{"compound": "Bi2Ti6Zn", "space_group": "P-62m, no. 189", "method": "r²SCAN", "shear modulus G [GPa]": 52.6, "Young modulus [GPa]": 135, "Poisson ratio": 0.28, "density [g/cm^3]": 7.55, "bulk modulus under hydrostatic loading [GPa]": 103, "universal anisotropy index (5G_V/G_R + K_V/K_R − 6)": 0.16}